Computed values

Compound	Case	Theory	Remark	Lower limit of log10 of the uptake rate on Mo(110) over that on chlorinated cristobalite (250 °C)	Lower limit of log10 of the uptake rate on Mo(110) over that on chlorinated cristobalite (400 °C)	Lower limit of log10 of the uptake rate on Mo(110) over that on chlorinated cristobalite (550 °C)	Upper limit of log10 of the uptake rate on Mo(110) over that on chlorinated cristobalite (250 °C)	Upper limit of log10 of the uptake rate on Mo(110) over that on chlorinated cristobalite (400 °C)	Upper limit of log10 of the uptake rate on Mo(110) over that on chlorinated cristobalite (550 °C)
bare Mo(110) versus α-cristobalite SiO2(101) with 4.9 Cl per nm²	initial uptake of MoOCl4 with no inhibitor, precursor pressure of 10 Pa	transition-state theory on rev-vdW-DF2//r²SCAN+rVV10 (no better than guessing on published processes)	this method missed its lab check on sticking probabilities; first steps on ideal surfaces, not a film's selectivity; the limits are for a further step that takes 1 s or no time; this approach missed its lab check on selectivity; uptake on Mo(110) may be too high	15.2	13.0	11.5	17.2	17.3	17.3